oxygen vacancy, low-density amorphous InGaZnO₄, 5.53 g/cc, sample #1, 168 atoms by HSE06 (relaxed in HSE06) + transition-state theory with r²SCAN prefactors (remark: a learned potential made the glass; not checked against measurements) → log10 defect diffusivity (cm²/s), 100 °C, EF at conduction band minimum, trapping at q = 0 -21.3, log10 defect diffusivity (cm²/s), 200 °C, EF at conduction band minimum, trapping at q = 0 -17.1, log10 defect diffusivity (cm²/s), 300 °C, EF at conduction band minimum, trapping at q = 0 -14.4, log10 defect diffusivity (cm²/s), 400 °C, EF at conduction band minimum, trapping at q = 0 -12.5